First-principles data

Formula & System & Functional & Remark & Thermodynamically stable charge state with E$_{F}$ at the valence band maximum of amorphous InGaZnO$_{4}$ [e] & Stable charge state with the Fermi level at the conduction band minimum of a-InGaZnO$_{4}$ [e] \\
\hline
interstitial-type Cu defect near the boundary of non-crystalline SiO$_{2}$ on non-crystalline InGaZnO$_{4}$ & 0.2 Å from interface 2 in a-InGaZnO$_{4}$, bonded to 4 O for q = +3 and to 2 O for q = +1 & TASK & one site in one model; shallow levels aren't counted & 2 & 1 \\